[r²SCAN] La5Sn3O (I4/mcm, #140): bulk modulus under hydrostatic loading = 48.9 GPa
[r2SCAN+rVV10] Zn2SnSe4 (I-42m, #121): bulk modulus under hydrostatic loading = 40.2 GPa
[r²SCAN] Ba2CaZn (P4/mmm): bulk modulus under hydrostatic loading = 15.8 GPa
[r²SCAN] Tl8HfMo6O24 (C2/m, #12): bulk modulus under hydrostatic loading = 21.8 GPa
[r²SCAN] PtSnTe (Pca2_1, #29): bulk modulus under hydrostatic loading = 106 GPa
[r²SCAN] AgScV2O7 (C2, #5): bulk modulus under hydrostatic loading = 90.9 GPa
[r2SCAN+rVV10] Ba6Pd2As (C2/m, #12): bulk modulus under hydrostatic loading = 12.2 GPa
[r²SCAN] BiNb6S8 (P-3, #147): bulk modulus under hydrostatic loading = 88.7 GPa